First-principles data

Within DFT (r2SCAN), Au$_{9}$CuMg$_{2}$ [P4/mmm, tetragonal] is found to have an Im ε$_{inter}$ at ħω = 0.5 eV of 93, an Im ε$_{inter}$ at ħω = 0.75 eV of 31, an Im ε$_{inter}$ at ħω = 1 eV of 13, an Im ε$_{inter}$ at ħω = 1.25 eV of 7.3, an Im ε$_{inter}$ at ħω = 1.5 eV of 4.8 and an Im ε$_{inter}$ at ħω = 2 eV of 3.4.
RhRu$_{2}$Sc$_{3}$Sn$_{3}$ [P-62m, hexagonal] was studied in DFT (r2SCAN), where its Im ε$_{inter}$ at ħω = 3 eV equals 16 and its Im ε$_{inter}$ at ħω = 5 eV equals 11.
Ag$_{2}$Ga$_{5}$ [C2/m, monoclinic] was studied in DFT (r2SCAN), where its Im ε$_{inter}$ at ħω = 0.5 eV equals 115, its Im ε$_{inter}$ at ħω = 0.75 eV equals 75, its Im ε$_{inter}$ at ħω = 1 eV equals 57, its Im ε$_{inter}$ at ħω = 1.25 eV equals 51, its Im ε$_{inter}$ at ħω = 1.5 eV equals 42 and its Im ε$_{inter}$ at ħω = 2 eV equals 26.
Within DFT (r2SCAN), Mg$_{6}$Pd$_{5}$Zn [Immm, orthorhombic] is found to have an Im ε$_{inter}$ at ħω = 0.5 eV of 130, an Im ε$_{inter}$ at ħω = 0.75 eV of 44, an Im ε$_{inter}$ at ħω = 1 eV of 17, an Im ε$_{inter}$ at ħω = 1.25 eV of 8.9, an Im ε$_{inter}$ at ħω = 1.5 eV of 5.5 and an Im ε$_{inter}$ at ħω = 2 eV of 5.9.
Within DFT (r2SCAN), La4Ge5Si2 [P2/m] is found to have an Im ε$_{inter}$ at ħω = 3 eV of 15 and an Im ε$_{inter}$ at ħω = 5 eV of 8.1.
Within DFT (r2SCAN), La$_{2}$PbPd$_{2}$ [P4/mbm, tetragonal] is found to have an Im ε$_{inter}$ at ħω = 0.5 eV of 78, an Im ε$_{inter}$ at ħω = 0.75 eV of 33, an Im ε$_{inter}$ at ħω = 1 eV of 31, an Im ε$_{inter}$ at ħω = 1.25 eV of 25, an Im ε$_{inter}$ at ħω = 1.5 eV of 21 and an Im ε$_{inter}$ at ħω = 2 eV of 13.
Within DFT (r2SCAN), Al$_{7}$Zn [Fm-3m, cubic] is found to have an Im ε$_{inter}$ at ħω = 3 eV of 7.8 and an Im ε$_{inter}$ at ħω = 5 eV of 1.4.
Al$_{4}$CoRh$_{2}$ [P4/mmm, tetragonal] was studied in DFT (r2SCAN), where its Im ε$_{inter}$ at ħω = 0.5 eV equals 66, its Im ε$_{inter}$ at ħω = 0.75 eV equals 31, its Im ε$_{inter}$ at ħω = 1 eV equals 21, its Im ε$_{inter}$ at ħω = 1.25 eV equals 19, its Im ε$_{inter}$ at ħω = 1.5 eV equals 18 and its Im ε$_{inter}$ at ħω = 2 eV equals 14.
MgIr2B2 [I4/mmm] was studied in DFT (r2SCAN), where its Im ε$_{inter}$ at ħω = 3 eV equals 20 and its Im ε$_{inter}$ at ħω = 5 eV equals 9.1.
Within DFT (r2SCAN), B$_{2}$CNPd$_{2}$Y$_{2}$ [P4mm, tetragonal] is found to have an Im ε$_{inter}$ at ħω = 3 eV of 9.9 and an Im ε$_{inter}$ at ħω = 5 eV of 5.3.
AgMg$_{6}$Sn$_{5}$ [Cmmm, orthorhombic] was studied in DFT (r2SCAN), where its Im ε$_{inter}$ at ħω = 3 eV equals 11 and its Im ε$_{inter}$ at ħω = 5 eV equals 2.4.
Within r2SCAN+rVV10, Bi$_{5}$LaY$_{4}$ [Immm, orthorhombic] is found to have an Im ε$_{inter}$ at ħω = 3 eV of 13 and an Im ε$_{inter}$ at ħω = 5 eV of 8.7.